Calculated properties

| Crystal | Symmetry | System | Theory | Remark | Result |
|---|---|---|---|---|---|
| ion-pair production in the gas phase (e + HfCl(OH)2 → HfCl(OH)⁺ + OH⁻ + e) | - | - | CCSD(T)//ωB97X-D3(BJ) | not checked against measurements | reaction threshold energy from thermochemistry at 0 K 10.91 eV |
| Si(001)-(2×1) surface covered with adsorbed hydrogen | - | band of the antisymmetric B-H stretch of BH2 bonded to two Ge (one mode per cell) at the reacting site after the step BH3(g) + H* → BH2* + H2(g) (at a surface Ge atom next to Ge), simulation cell of 2.4 nm² | r²SCAN+rVV10 | the product may have lower forms | mean bond distance of the stretching bonds 1.200 Å; k∥ (Cartesian, interatomic, along the bond) 20.9 eV/Å² |
| HI adsorbed on the Ni/Si-terminated NiSi(111) surface | - | - | rev-vdW-DF2 | this method missed its lab check; some starts fell apart, so it may be short-lived | energy of adsorption (negative = exothermic) -0.39 eV |
| Li2PtH2 | Immm, orthorhombic | r2SCAN-optimized geometry with lattice parameters a < b < c | r2SCAN meta-GGA | - | average Fermi velocity 11.0 ×10⁵ m/s |
| amorphous indium gallium zinc oxide with an atomic ratio of In:Ga:Zn = 2:1:3 | - | Zn atom (bonded to 4 O; 2.81 Å from the defect) at interstitial H (charge -1; as a hydroxyl; nearest metals Zn at 2.4 Å, Zn at 2.6 Å, In at 2.7 Å, In at 2.7 Å and Zn at 2.8 Å) | r2SCAN meta-GGA | such values missed their lab check; a learned potential made the glass; it may ionize in a larger cell; metals trap two of the electrons, and in HSE06 such forms are almost never as stable as charge +1; includes a lasting rearrangement of the glass; the sign means little, as η is near 1 | ⁶⁷Zn quadrupolar coupling constant C_Q -17.2 MHz; electric field gradient asymmetry parameter 0.96 |
| CsCl-type RhAl(110) with a thin Ru capping layer generated by the melt-quench method | - | surface cell of 100 Å², layer of 32 atoms/nm², ensemble average over 2 samples | LAK + Boltzmann transport | the same calculation in r2SCAN missed its lab check on pure metals; a learned potential made the layer; so thin a layer can crystallize, which makes the result depend on the cell; a wider cell would probably scatter more | non-specularity 1 − p of electron scattering (0 if specular) 0.289; ⟨Δρ·d⟩ per surface, average over current directions, thick film 8.46 μΩ cm nm; thickness-normalized surface resistivity contribution, Δρ·t per surface, thick film, [001] current direction 6.58 μΩ cm nm; thickness-normalized surface resistivity contribution, Δρ·t per surface, thick film, [1-10] current direction 10.75 μΩ cm nm |
| Mo(N(CH3)2)3 adsorbed on Si-terminated hexagonal MoSi2(10-11) | - | - | r²SCAN+rVV10//rev-vdW-DF2 | the same calculation in rev-vdW-DF2 missed its lab check | ΔE_form (ref. Mo(s), CH4(g), NH3(g), H2(g)) 4.71 eV |
| the Σ65 (810)[001] symmetric tilt grain boundary in fcc Cu | - | - | r2SCAN meta-GGA | not checked against measurements; a lower structure may exist; may depend on the cell's size | W_sep 2.89 J/m² |
| gaseous AgCl(N2) | - | name: chloro(dinitrogen)silver | PBE0-D3(BJ)//ωB97X-D3(BJ) | not checked against measurements | first vertical ionization energy 9.76 eV; adiabatic IP 9.72 eV; adiabatic electron affinity (optimised anion fragmented but still loosely held together) 1.07 eV; anion VDE (anion is a weakly bound complex of fragments) 1.71 eV |
| monoclinic hafnium oxide | - | Na interstitial defect (Na_i) | r2SCAN meta-GGA | a lower state may be missing | number of unpaired electrons in the +1 charge state 0.0; number of unpaired electrons in the 0 charge state 1 |
| Br⁻ + WOBr⁺ ion-pair channel of gas-phase WOBr2 under electron impact | - | - | PBE0-D3(BJ)//ωB97X-D3(BJ) | not checked against measurements; a ground state's spin is unsure | reaction threshold energy from thermochemistry at 0 K 9.18 eV |
| α-cristobalite SiO2(101) with 4.9 single silanols per nm² | - | etch step (*O)3Si(SH) + HF(g) + H2O(g) → (*O)2SiF(SH) + *OH + H2O(g) (HF breaking the Si-O back bond, with H2O as the proton's relay), 1.63 nm² cell | RPBE//r²SCAN+rVV10 | r2SCAN+rVV10 missed its lab check on barriers; a better way to the gas may need less | overall Ea (max. rise from any state to a later one, incl. desorption) 1.81 eV |
| gaseous ZrOI⁻ | - | anion of: iodooxozirconium | ωB97M-V//ωB97X-D3(BJ) | spin-contaminated | spin multiplicity of the lowest electronic state 1 |
| a-InGaZnO4 obtained at a quenching rate of 3 K ps⁻¹ | - | Ga atom (bonded to 4 O; 3.47 Å from the defect) at interstitial H (charge +1; as a hydroxyl; nearest metals Zn at 2.5 Å, Zn at 2.6 Å, In at 2.7 Å, Zn at 2.9 Å and Zn at 3.0 Å) | r2SCAN meta-GGA | not checked against measurements; a learned potential made the glass; without the cell's charged background, about 0.2 eV higher per unit of positive charge; with the core hole its sign may differ | initial-state Ga 1s binding energy relative to the average for gallium in the defect-free film 0.16 eV; ΔEB(Ga 1s, initial state) with respect to the same site in the defect-free cell 0.07 eV |
| O-deficient, Sr-doped monoclinic ZrO2 (P21/c), 6.25% of cation sites holding Sr and 3.12% of O sites empty for charge neutrality | - | zero pressure, one Zr30Sr2O62 SQS | r2SCAN meta-GGA | not checked against measurements | direction-averaged optical permittivity 4.72 |
| bare Ru(0001) | - | (1-ethyl-1,4-cyclohexadiene)(ethylbenzene)ruthenium adsorbed on a full inhibitor layer of bis(dimethylamino)dimethylsilane (bound by SiMe2(NMe2)2 → SiC6H17N2* + ½ H2; 1.9 per nm²), 1.57 nm² cell | rev-vdW-DF2//r²SCAN+rVV10 | not checked against measurements | energy change on adsorption of the intact molecule (negative if bound) -0.68 eV |